Task: estimate the r²SCAN result for an In atom (bonded to 6 O; 3.81 Å from the defect) at an O vacancy (charge +2; the missing O was bonded to 2 In and 2 Zn; nearest metals Zn at 2.2 Å, In at 2.3 Å, In at 2.5 Å, Zn at 2.5 Å and In at 3.4 Å) in In-Ga-Zn oxide (amorphous, 10:1:1 metal atomic ratio) (remark: not checked against measurements; a learned potential made the glass; without the cell's charged background, about 0.2 eV higher per unit of positive charge; with the core hole its sign may differ).
Answer: In 1s BE shift (initial state only) vs. mean In BE of the defect-free film -0.28 eV and ΔEB(In 1s, initial state) with respect to the same site in the defect-free cell 0.05 eV

Q: What does r²SCAN give for an In atom (bonded to 6 O; 3.88 Å from the defect) at an O vacancy holding one H (charge -1; as H on metal; the missing O was bonded to 3 Ga; nearest metals Ga at 1.7 Å, Ga at 1.7 Å, Ga at 1.7 Å, Ga at 3.5 Å and Ga at 3.7 Å) in In-Ga-Zn oxide (amorphous, 1:4:1 metal atomic ratio) (remark: not checked against measurements; a learned potential made the glass; metals trap two of the electrons, and in HSE06 such forms are almost never as stable as charge +1; without the cell's charged background, about 0.2 eV higher per unit of positive charge; with the core hole its sign may differ)?
A: The In 1s BE shift (initial state only) vs. mean In BE of the defect-free film is -0.58 eV and the ΔEB(In 1s, initial state) with respect to the same site in the defect-free cell is -0.05 eV.

Q: What does r²SCAN give for an In atom (bonded to 5 O; 3.99 Å from the defect) at an O vacancy (charge 0; the missing O was bonded to 3 In and 1 Ga; nearest metals In at 1.9 Å, In at 2.1 Å, In at 2.4 Å, Ga at 2.4 Å and Ga at 3.7 Å) in In-Ga-Zn oxide (amorphous, 3:2:1 metal atomic ratio) (remark: not checked against measurements; a learned potential made the glass; it may ionize in a larger cell; with the core hole its sign may differ)?
A: The In 1s BE shift (initial state only) vs. mean In BE of the defect-free film is -0.40 eV and the ΔEB(In 1s, initial state) with respect to the same site in the defect-free cell is -0.17 eV.

Task: estimate the r²SCAN result for an In atom (bonded to 6 O; 2.77 Å from the defect) at interstitial H (charge +1; as a hydroxyl; nearest metals Zn at 2.4 Å, In at 2.7 Å, In at 2.7 Å, In at 2.8 Å and Zn at 2.9 Å) in amorphous In-Ga-Zn oxide (In:Ga:Zn = 2:1:2) (remark: not checked against measurements; a learned potential made the glass; without the cell's charged background, about 0.2 eV higher per unit of positive charge; with the core hole its sign may differ).
Answer: In 1s BE shift (initial state only) vs. mean In BE of the defect-free film -0.47 eV and ΔEB(In 1s, initial state) with respect to the same site in the defect-free cell -0.07 eV

Q: What does r²SCAN give for an In atom (bonded to 6 O; 2.76 Å from the defect) at interstitial H (charge -1; as H on metal; nearest metals In at 1.7 Å, In at 2.2 Å, In at 2.6 Å, In at 2.8 Å and In at 2.9 Å) in non-crystalline In2O3 (remark: not checked against measurements; a learned potential made the glass; usually not the lowest form at this charge; without the cell's charged background, about 0.2 eV higher per unit of positive charge; with the core hole its sign may differ)?
A: The In 1s BE shift (initial state only) vs. mean In BE of the defect-free film is -0.35 eV and the ΔEB(In 1s, initial state) with respect to the same site in the defect-free cell is -0.04 eV.

Q: What does r²SCAN give for an In atom (bonded to 6 O; to 5 O without the defect; 3.06 Å from the defect) at interstitial H (charge -1; as a hydroxyl; nearest metals Zn at 2.5 Å, In at 2.7 Å, Zn at 2.7 Å, Zn at 2.8 Å and In at 3.1 Å) in amorphous In-Ga-Zn oxide (In:Ga:Zn = 2:1:3) (remark: not checked against measurements; a learned potential made the glass; metals trap two of the electrons, and in HSE06 such forms are almost never as stable as charge +1; includes a lasting rearrangement of the glass; without the cell's charged background, about 0.2 eV higher per unit of positive charge; with the core hole its sign may differ)?
A: The In 1s BE shift (initial state only) vs. mean In BE of the defect-free film is -0.18 eV and the ΔEB(In 1s, initial state) with respect to the same site in the defect-free cell is -0.12 eV.

Q: What does r²SCAN give for an In atom (bonded to 6 O; 3.91 Å from the defect) at an O vacancy with one H 3.4 Å away (charge -1; as H on metal; the missing O was bonded to 3 In and 1 Zn; the metals nearest to the vacant site are In at 1.7 Å, In at 2.0 Å, In at 2.4 Å, In at 2.5 Å and Zn at 3.7 Å) in amorphous indium-zinc oxide (5:1 In:Zn) (remark: not checked against measurements; a learned potential made the glass; the structure isn't a minimum in HSE06; it may ionize in a larger cell; metals trap two of the electrons, and in HSE06 such forms are almost never as stable as charge +1; without the cell's charged background, about 0.2 eV higher per unit of positive charge; with the core hole its sign may differ)?
A: The In 1s BE shift (initial state only) vs. mean In BE of the defect-free film is -0.24 eV and the ΔEB(In 1s, initial state) with respect to the same site in the defect-free cell is -0.01 eV.

Task: estimate the r²SCAN result for an In atom (bonded to 6 O; 2.88 Å from the defect) at interstitial H (charge +1; as a hydroxyl; nearest metals Zn at 2.3 Å, Zn at 2.4 Å, In at 2.6 Å, In at 2.8 Å and In at 2.9 Å) in amorphous indium-zinc oxide (1:3 In:Zn) (remark: not checked against measurements; a learned potential made the glass; without the cell's charged background, about 0.2 eV higher per unit of positive charge; with the core hole its sign may differ).
Answer: In 1s BE shift (initial state only) vs. mean In BE of the defect-free film 0.01 eV and ΔEB(In 1s, initial state) with respect to the same site in the defect-free cell 0.34 eV